Within PBEsol, monoclinic tungstic oxide (P2_1/c) (strained +3.6% in shear between [010] and [100]) (remark: doubtful: the cells may differ in a second way, such as a distortion that only some of them made, so their differences needn't come from the stated change) is found to have an average nearest-neighbor distance of 1.810 Å, a shortest W–X distance (X in the first shell) of 1.789 Å and a largest W–ligand distance in the first coordination shell of 2.102 Å. Within LDA, LiFeNbO4 (Imma) (+1.2% uniaxial strain along [100]) is found to have a lattice parameter a of 5.876 Å, a b-axis lattice constant of 6.076 Å, a lattice constant c of 8.426 Å, a volumetric mass density of 4.851 g/cm3, an average nearest-neighbor distance of 1.981 Å and a shortest Li–X distance (X in the first shell) of 1.977 Å. Within optB88-vdW, TaNbCN (P3m1) (under biaxial strain of +1.2% in the (0001) plane) is found to have a density of states within about 0.2 eV of the Fermi energy of 0.648 states/eV per atom. Within PBEsol, Hf2NbN3 (P-3m1) (+4.5% [0001] uniaxial strain, lateral dimensions fixed) is found to have an average nearest-neighbor distance of 2.244 Å, a shortest Nb–X distance (X in the first shell) of 2.271 Å and a largest Nb–ligand distance in the first coordination shell of 2.271 Å. Within LDA, alpha-sodium tetrahydroborate (F-43m) (remark: doubtful: it includes the strain energy of another functional's geometry) is found to have a ΔE (vs. P42/nmc phase) of 10.17 meV/atom. Within PBEsol0, Sr3ZrHf2O9 (P4/mmm) is found to have a calculated Eg^dir of 6.096 eV. Within PBE0, HgZnSiSe2S2 (P-4) is found to have a calculated Eg^dir of 3.103 eV. As measured, Sn3N4 (γ, spinel, Fd-3m) has a bulk modulus of 149 GPa (equation of state). Within PET-MAD-S 1.6+D3(BJ) (machine-learned potential), tin(IV) nitride (Sn3N4) (P31c) is found to have a bulk modulus B0 of 119 GPa.